{"compound": "Pt5Cu", "space_group": "P-6m2", "method": "EAM (force field)", "volume [Å³/atom]": 14.4}
{"compound": "ZrRhGa", "space_group": "P6_3/mmc", "method": "PBEsol", "volume [Å³/atom]": 16.0}
{"compound": "Pd2Cu3Ni2", "space_group": "R3m", "method": "EAM (force field)", "volume [Å³/atom]": 12.7}
{"compound": "SrLuAgSSe2", "space_group": "Cmcm", "method": "SevenNet-0 (machine-learned potential)", "volume [Å³/atom]": 24.3}
{"compound": "Hf4NbS8Te2", "space_group": "P3m1", "system": "+2% uniaxial strain along [11-20]", "method": "r2SCAN+rVV10", "volume [Å³/atom]": 23.6}
{"compound": "Sb2As2Te3", "space_group": "Pm", "system": "pressurized to 3 GPa", "method": "rev-vdW-DF2", "volume [Å³/atom]": 27.4}
{"compound": "W3Ti2Si2C7", "space_group": "R3m", "system": "ε_[0001] = +1%, uniaxial", "method": "PET-OMat-S (machine-learned potential)", "volume [Å³/atom]": 12.4}
{"compound": "Ba3Ti2O7", "space_group": "Imm2", "system": "-3% biaxial strain in the (010) plane", "method": "SG4", "volume [Å³/atom]": 13.5}
{"compound": "LiRu3C", "space_group": "Pm-3m", "method": "PBEsol", "volume [Å³/atom]": 12.5}
{"compound": "GaAlP2", "space_group": "Pmm2", "method": "r²SCAN", "volume [Å³/atom]": 20.4}
{"compound": "CrRuIr2", "space_group": "P4/mmm", "method": "MACE-MPA-0 (machine-learned potential)", "volume [Å³/atom]": 13.9}
{"compound": "GeSi10C5", "space_group": "P3m1", "method": "r²SCAN", "volume [Å³/atom]": 14.5}
{"compound": "Ga7N3As4", "space_group": "R3m", "method": "r²SCAN", "volume [Å³/atom]": 17.6}
{"compound": "Fe5RuPd4", "space_group": "Cmmm", "system": "-1% biaxial strain in the (100) plane", "method": "PBEsol", "volume [Å³/atom]": 12.8}
{"compound": "Yb2PdAuSb2", "space_group": "P-4m2", "method": "HSE06", "volume [Å³/atom]": 25.2}
{"compound": "Sn3Zn3Se5Te", "space_group": "P3m1", "method": "SCAN", "volume [Å³/atom]": 29.9}